Calculated properties

## bcc iron (space group No. 229)
DFT (PBE) results
D(E) averaged from about 0.2 eV below to about 0.2 eV above E$_{F}$: 0.935 states/eV per atom
average Fermi velocity: 4.203 10⁵ m/s
spin polarization near the Fermi level: 45.27 %
largest single-site spin moment (m$_{max}$): 2.141 μ_B
expt.: ordered moment = 2.2 μB (for Fe, polarized neutron diffraction)

## ordered MoS$_{1.75}$Se$_{0.25}$ (space group No. 156)
PBE+D3(BJ) results
volume: 17.6 Å³ per atom

## CuAu-ordered GaAlAs2 (space group P-4m2), -0.5% biaxial strain in the (001) plane
rSCAN results
hole effective mass (harmonic mean over directions): 0.190 m_e
energy difference ΔE with respect to the unstrained lattice: 1.089 meV per atom
avg. in-plane stress (+ = tension): -0.616 GPa

## CdO$_{4}$Sn$_{3}$ (space group No. 12)
rev-vdW-DF2 results
ΔH$_{f}$: -1.24 eV per atom

## NbW₂GeSi₅ (space group Cm)
rev-vdW-DF2 results
D(E) averaged from about 0.2 eV below to about 0.2 eV above E$_{F}$: 0.263 states/eV per atom

## WSn2S3Se3 (space group P3m1)
DFT (PBE) results
D(E) averaged from about 0.2 eV below to about 0.2 eV above E$_{F}$: 0.203 states/eV per atom

## CGa$_{2}$S (space group No. 156), +2% biaxial strain in the (0001) plane
DFT-LDA results
lowest optical phonon frequency at Γ (imaginary shown as negative): 98.72 cm-1

## Ag$_{3}$AuO$_{6}$V$_{2}$ (space group No. 7)
PBE+U results
largest single-site spin moment (m$_{max}$): 1.090 μ_B

## MoReS$_{2}$Se$_{2}$, freestanding sheet, +1% biaxial strain in its plane
DFT (PBE) results
D(E) averaged from about 0.2 eV below to about 0.2 eV above E$_{F}$: 0.557 states/eV per atom
energy difference ΔE with respect to the unstrained lattice: 1.585 meV per atom
mean in-plane stress (σ$_{xx}$ + σ$_{yy}$)/2 (negative in compression): 0.910 N/m

## sodium lanthanum titanate (space group No. 225)
DFT (PBE) results
lowest optical phonon frequency at Γ (imaginary shown as negative): -176.2 cm-1
one-third of the trace of the high-frequency dielectric tensor: 6.594
orientationally averaged refractive index in the long-wavelength limit: 2.568
refractive index difference n$_{e}$ − n$_{o}$: 0.000

## Cr2WMoN4 (space group Pmm2), -0.75% biaxial strain in the (001) plane
DFT (PBEsol) results
volume: 9.0 Å³ per atom

## ordered NiGe$_{0.25}$Si$_{0.75}$ (space group No. 6), +2.4% biaxial strain in the (001) plane
r2SCAN+rVV10 results
D(E) averaged from about 0.2 eV below to about 0.2 eV above E$_{F}$: 0.234 states/eV per atom

## Se$_{5}$TaV (space group No. 107)
DFT (r2SCAN) results
calculated energy band gap: 0.00 eV

## Al$_{3}$AsP$_{2}$ (space group No. 119)
GFN1-xTB (tight binding) results
G$_{Hill}$: 34.81 GPa
Hill Young's modulus E$_{H}$: 89.42 GPa
c$_{11}$: 123.9 GPa
c$_{12}$: 29.94 GPa
c$_{13}$: 53.88 GPa
c$_{33}$: 98.94 GPa

## AgCd (space group No. 221)
r2SCAN+rVV10 results
bulk modulus B: 96 GPa

## Co$_{9}$Fe (space group No. 38), -1% uniaxial strain along [010]
DFT (PBE) results
magnetization M: 1.70 μB/atom